(101̄0) face of β-Si₃N₄, initially adsorbate-free, following HCl uptake of 4.5 molecules/nm², reaction HCl(g) → HCl(surface, split or whole), 1.32 nm² supercell
functional: RPBE//r²SCAN+rVV10
remark: not checked against measurements; a rebuilt layer, which a real surface needn't reach
avg. reaction energy, zero to current coverage: -3.17 eV
mean differential reaction energy over the coverage step from 3.0 per nm² to this coverage: -2.24 eV